First-principles data

| formula | case | method | remark | lowest-formation-energy charge state with the Fermi level at the valence band edge of amorphous InGaZnO4 [e] | charge state of lowest formation energy at the conduction band minimum of amorphous InGaZnO4 [e] |
|---|---|---|---|---|---|
| W on Ga's site with added H near the interface of amorphous SiO2 on amorphous InGaZnO4 | 6.1 Å into the amorphous InGaZnO4 from interface 1 | TASK | one site in one model; shallow levels aren't counted; the passivant doesn't stay bonded at the defect; includes a wider rearrangement of the stack | 4 | 2 |
| V_O with added S near the a-Al2O3/a-InGaZnO4 interface | 0.6 Å into the amorphous Al2O3 from interface 1 | HISS | one site in one model; shallow levels aren't counted; includes a wider rearrangement of the stack; its depth differs with its charge | 4 | 0.00 |